Simulation summary

crystal, symmetry, system, theory, calculated band gap E_g [eV]
Sn2Ge7Si3, P3m1, +3% shear strain between [1-100] and [11-20], HSE06 hybrid DFT, 0.16